DFT results

According to DD-r²SCANH with spin-orbit coupling, K2CdO2 [I4/mmm] has a minimum direct energy gap less the fundamental gap with the dielectric-dependent hybrid DD-r²SCANH of 0.00 eV.